Simulation summary

Within HSE06 ΔSCF, a Si atom (bonded to 4 Si at 2.35 to 2.43 Å; 0.5 Å into the Si from the interface) in a stack of 1.5% biaxially compressed SiO$_2$/Si(001) (remark: atoms' shifts narrowly missed their lab check; one small model of the interface; the frozen core made Si's shifts 12% too large in test molecules) is found to have a Si 2p core-electron binding energy shift (ΔCEBE), with the average inside the silicon set to zero of 0.16 eV.